Within transition-state theory on r2SCAN+rVV10, one H2 molecule in densified amorphous SiO2 (at one cell's bottleneck, in a ring of 10 Si and 10 O atoms, centred 2.13 Å from the nearest atom of the undisturbed glass, closest contact H to O 2.19 Å) (remark: not checked against measurements; the glass is a bond-switching model; uncertain by an order of magnitude or more; a real film may be far more permeable) is found to have a decadic logarithm of the gas permeability coefficient in mol·m⁻¹·s⁻¹·Pa⁻¹ for that cell at infinite dilution and 25 °C of -22.5, a decadic logarithm of the gas permeability coefficient in mol·m⁻¹·s⁻¹·Pa⁻¹ for that cell at infinite dilution and 200 °C of -19.0, a decadic logarithm of the gas permeability coefficient in mol·m⁻¹·s⁻¹·Pa⁻¹ for that cell at infinite dilution and 400 °C of -17.2 and a decadic logarithm of the gas permeability coefficient in mol·m⁻¹·s⁻¹·Pa⁻¹ for that cell at infinite dilution and 900 °C of -15.2.